- MnN (P-62m): DFT-PBEsol (remark: without LO-TO splitting) maximum zone-center phonon frequency (no LO-TO splitting) 667 1/cm
- ordered In₀.₅Ga₀.₅S (R3m, no. 160), ε_[0001] = -0.5%, uniaxial: r²SCAN+D3(BJ) (remark: without LO-TO splitting) maximum zone-center phonon frequency (no LO-TO splitting) 340 1/cm